{"formula": "amorphous TeO2", "case": "reaction Te-O + HF → Te-F + H-O of one molecule with one Te-O bond, at one 2.22 Å bond picked for a low transition state, with the attacked Te bonded to 4 O, and the leaving O to 2 Te at an angle of 132° to the bond, in the product", "xc": "r²SCAN+rVV10", "remark": "a learned potential made the glass; other bonds change too; the molecule splits at another bond first", "distance between the attacked Te and the leaving O [Å]": 2.82, "Te–F distance (attacked atom to the molecule's F) [Å]": 2.09, "distance between the attacking molecule's fluorine and the transferring hydrogen [Å]": 5.28, "distance of the transferred hydrogen atom from the leaving oxygen atom [Å]": 1.06}